Computed values

* zirconium silicate in I4<sub>1</sub>/amd, tetragonal, pair made of an Al atom occupying a Si lattice site and a N atom occupying an O lattice site, charge +3, spin 1/2, about C1 symmetry, nucleus: Zr with 8 O at 2.02 to 2.44 Å, 3.31 Å from the atom with the most spin: HSE06 hybrid DFT (remark: the isotropic part is numerically unsure by about 3 MHz; the isotropic part lacks core polarization) ⁹¹Zr principal hyperfine coupling constant of smallest magnitude -10.4 MHz, intermediate-magnitude principal value of the ⁹¹Zr hyperfine tensor -10.7 MHz, A(⁹¹Zr) principal value (largest in magnitude) -20.1 MHz
* m-zirconia, Pb atom occupying a Zr lattice site, charge -1, spin 1/2, about C1 symmetry, nucleus: Zr with 7 O at 2.00 to 2.28 Å, 3.95 Å from the atom with the most spin: HSE06 hybrid DFT (remark: this charge is never the stable one; the isotropic part is numerically unsure by about 3 MHz; the isotropic part lacks core polarization) ⁹¹Zr principal hyperfine coupling constant of smallest magnitude -2.55 MHz, intermediate-magnitude principal value of the ⁹¹Zr hyperfine tensor -3.11 MHz, A(⁹¹Zr) principal value (largest in magnitude) -6.07 MHz
* wurtzite aluminum nitride, pair made of a B atom occupying an Al lattice site and a Zr atom occupying an Al lattice site, charge 0, spin 1/2, about C1 symmetry, nucleus: Zr with 5 N at 2.08 to 2.77 Å, part of the defect and with the most spin: HSE06 hybrid DFT (remark: hardly checked against measurements for such a metal; much of the isotropic part may be the PAW potential's error; the isotropic part is numerically unsure by about 3 MHz; the orbital term is left out, and may be large; the isotropic part lacks core polarization) ⁹¹Zr principal hyperfine coupling constant of smallest magnitude 22.0 MHz, intermediate-magnitude principal value of the ⁹¹Zr hyperfine tensor 54.3 MHz, A(⁹¹Zr) principal value (largest in magnitude) 76.1 MHz